DFT results

According to WC, an orthorhombic tin monosulfide(001) slab (No. 19) (d_slab = 8.3 Å) (remark: doubtful: it includes the strain energy of another functional's geometry) has a surface energy of 0.35 J/m2.
At the HSEsol level, a rhombohedral Al1 Ba2 Pt1(11-20) slab (No. 160) (d_slab = 4.4 Å) (remark: doubtful: it includes the strain energy of another functional's geometry) shows a surface energy of 0.46 J/m2.
At the HSE level, a L12 VPd3(111) slab (d_slab = 4.4 Å) (remark: doubtful: it includes the strain energy of another functional's geometry) shows a surface energy of 1.33 J/m2.
According to GGA-PBEsol, a tetragonal Cu3 Sb1 Te4(100) slab (No. 121) (d_slab = 15.1 Å) has a surface energy of 0.52 J/m2.